Calculated properties

Calculations on CaNiP2O7 [No. 2] with HSE yield a theoretical band gap of 5.70 eV.
Calculations on ScCoAs2 [No. 129] with r²SCAN yield a net magnetization of 0.17 Bohr magnetons per atom.
With r²SCAN, we obtain for NbMoC [No. 43] a V_zz at the Nb nucleus of -7.61 ×10²¹ V/m², a η_Q(Nb) of 0.64, a magnitude of the Nb quadrupole coupling constant of 58.9 MHz, a position of the highest-frequency peak in the niobium NQR spectrum of 9.48 MHz, a V_zz at the Mo nucleus of -5.95 ×10²¹ V/m² and a η_Q(Mo) of 0.58.
With r²SCAN, we obtain for KLiCdO2 [No. 12] a distance between the nearest lithium and oxygen atoms of 1.97 Å, a distance between the nearest cadmium and oxygen atoms of 2.16 Å and a distance between the nearest potassium and oxygen atoms of 2.64 Å.